* the aqueous cleavage of the Si-Si bond of SiF-Si under the dimer of a nine-atom cage cut from Si(100) and capped with H (a cluster model of silicon) by HF2⁻, 3 further explicit waters, etchant at 1 mol/L, associative path: LC-ωPBE-D3(BJ)/SMD//B3LYP-D4 (remark: this method missed its lab check) complexation free energy at 25 °C (reactant complex minus separated reactants) 29.4 kJ/mol, G(TS1) − G(separated reactants) for Si–F formation at 25 °C 52.6 kJ/mol, relative free energy ΔG of the adduct IM1 at 25 °C (separated reactants taken as zero) 41.6 kJ/mol, G(INT2) − G(separated reactants) at 25 °C (bond broken, new group on the center) 89.5 kJ/mol, relative free energy ΔG of the bond-cleaved intermediate Int3 bearing a new group on the centre at 25 °C (separated reactants taken as zero) 78.7 kJ/mol, Gibbs free energy of the product complex relative to the separated reactants at 25 °C -79.9 kJ/mol
* the aqueous cleavage of the Zr-N bond of ZrF3-NHZr(OH)3 (a cluster model of the oxidised surface of a nitride of Zr) by HCl, 3 further explicit waters, etchant at 1 mol/L, its parts already together, a path on which the metal first binds the new group: LC-ωPBE-D3(BJ)/SMD//B3LYP-D4 (remark: this method missed its lab check; includes the metal's uptake of water; the metal may hold too few waters; forms with a further bridge, which can be much lower, were left out) complexation free energy at 25 °C (reactant complex minus separated reactants) -180.5 kJ/mol, G(TS1) − G(separated reactants) for Zr–Cl formation at 25 °C -148.4 kJ/mol, ΔG(INT) relative to isolated reactants (bond unbroken, new metal-bound group other than H₂O, T = 25 °C) -203.1 kJ/mol, ΔG(isolated reactants → transition state 2) for cleavage of the Zr–N bond at 25 °C -136.5 kJ/mol, Gibbs free energy of the product complex relative to the separated reactants at 25 °C -242.5 kJ/mol